PaRuIn (C2/m)
functional: r²SCAN
imaginary part of the interband dielectric function at 0.5 eV: 45
imaginary part of the interband dielectric function at 0.75 eV: 33
imaginary part of the interband dielectric function at 1 eV: 33
imaginary part of the interband dielectric function at 1.25 eV: 28
imaginary part of the interband dielectric function at 1.5 eV: 27
imaginary part of the interband dielectric function at 2 eV: 18